DFT results

Crystal  Case  Method  Remark  Result
otherwise adsorbate-free Si(001)(2×1) whose topmost atomic layer is Ge  reaction SnH2* → SnH* + H* (decomposition of an adsorbed fragment; the group's H moves to a surface Ge atom that is two bonds from its site) bridging the two atoms of one dimer (Ge and Ge), 2.36 nm² cell  HSE06-D3(BJ)//r²SCAN+rVV10  not checked against measurements  energy change of the reaction -0.46 eV
the reaction Ir(C2H4)(Cp)* → Ir(Cp)* + C2H4* on Ir(100)  -  optB88-vdW//rev-vdW-DF2  this method puts whole depositions too far uphill; an adsorbate's ring lies on the surface, and has nearly left its metal  reaction energy relative to isolated adsorbed species, without coadsorbate interactions -0.36 eV
splitting of surface-bound N2H4 into 2 surface-bound NH2 fragments on rhodium(211) with a pre-existing chlorine coverage of 5.6 atoms per nm²  1.07 nm² cell  optB88-vdW//rev-vdW-DF2  not checked against measurements  reaction energy relative to isolated adsorbed species, without coadsorbate interactions -0.79 eV
elementary step Mo(CO)2* + * → Mo(CO)* + CO* on Si-terminated Mo5Si3(110)  -  r²SCAN+rVV10//rev-vdW-DF2  this method puts whole depositions too far uphill  reaction energy relative to isolated adsorbed species, without coadsorbate interactions -0.03 eV
the reaction CH2NH2* → CH2NH* + H* on Ni/Si-terminated NiSi(010) (axes b < a < c)  -  RPBE//rev-vdW-DF2  not checked against measurements  reaction energy relative to isolated adsorbed species, without coadsorbate interactions -0.14 eV
the reaction SiHI2* → SiI2* + H* on Si/Ti-terminated C54-TiSi2(131) (axes a < b < c)  -  optB88-vdW//rev-vdW-DF2  not checked against measurements  reaction energy relative to isolated adsorbed species, without coadsorbate interactions 0.47 eV
reaction Cu(CF2C(O)CHC(CF3)O)(hfac)* → Cu(hfac)* + CF2C(O)CHC(CF3)O* on Al/Cu-terminated η2-CuAl(001) (axes b < c < a)  hfac: hexafluoroacetylacetonate  rev-vdW-DF2  this method puts whole depositions too far uphill  reaction energy relative to isolated adsorbed species, without coadsorbate interactions -1.10 eV
elementary step Co(CH2CHCH2)* → Co(CH2CHCH)* + H* at the Co/Si-terminated (110) surface of CoSi2  -  optB88-vdW//rev-vdW-DF2  this method puts whole depositions too far uphill  reaction energy relative to isolated adsorbed species, without coadsorbate interactions 0.18 eV
the reaction Al(CH3CH(CH2)CH3)(dmap)* → Al(dmap)* + CH3CH(CH2)CH3* on Al-terminated NiAl(100)  dmap: 1-dimethylamino-2-propoxide  RPBE//rev-vdW-DF2  this method puts whole depositions too far uphill  reaction energy relative to isolated adsorbed species, without coadsorbate interactions -0.39 eV
reaction NiH(tmeda)Cl* → Ni(tmeda)Cl* + H* on Ni(111)  tmeda: tetramethylethylenediamine  rev-vdW-DF2  this method puts whole depositions too far uphill  reaction energy relative to isolated adsorbed species, without coadsorbate interactions 0.06 eV
chlorinated α-Al2O3(0001) (terminal Cl density 5.1 nm⁻², bridging OH density 5.1 nm⁻²)  reaction O-H* + InMe3 → O-InMe2* + CH4 (first ligand exchange), 1.37 nm² cell  r²SCAN+rVV10  not checked against measurements  net energy change from isolated reactants to isolated products -1.42 eV
reaction Hf(MeCp)2(NH)* + H* → Hf(MeCp)(NH)* + MeCpH* on Hf/N-terminated HfN(100)  MeCpH: 1-methylcyclopentadiene  RPBE//rev-vdW-DF2  this method puts whole depositions too far uphill; an adsorbate's ring lies on the surface, and has nearly left its metal  reaction energy relative to isolated adsorbed species, without coadsorbate interactions 0.20 eV